Simulation summary

Ge3Si (space group P3m1, #156) by HSE06 hybrid DFT → volume 22 Å³ per atom
InAl3As4 (space group P-43m, #215), temperature: 300 by r2SCAN+rVV10 → lattice thermal conductivity along c at 300 K by the Boltzmann equation in r2SCAN 30.44 W/(m K)
ZnSb2 (space group P21/c, #14), temperature: 300, bands: hse06, carriers: holes, doping: 19 by strained cells' stresses (r2SCAN+rVV10) → longitudinal modulus, as AMSET was given it 79 GPa
Cs6K4Pd3Pt2C10 (space group C2/m, #12) by HSE06 hybrid DFT → theoretical band gap 2.2 eV
Al3Ti8O16 (space group P-4m2, #115), wavelength: 633, thickness: 10 by r2SCAN meta-GGA → share of sunlight that a flat surface absorbs 73 %, transmittance of daylight through a film 10 nm thick 68 %, mean absorption of a small sphere in water from 400 to 700 nm 15.1 μm² per μm³, mean absorption of a small sphere in water from 700 to 1350 nm 13.9 μm² per μm³, mean ε2 of the transitions between bands from 800 to 2500 nm 11.7
RbNaAl2Te4 (space group P4/nbm) by HSE06 hybrid DFT → theoretical least direct gap 2.22 eV
Li4CoGa2 (space group R-3m, #166), (0001) facet by r2SCAN meta-GGA → surface energy 0.6 J/m²
Sc2TiB4S (space group P-6m2, #187), spin-orbit: if heavy by r2SCAN meta-GGA → resistivity at 300 K of a square wire 8 nm wide in r2SCAN, with any correction for spin-orbit coupling 18.7 μΩ cm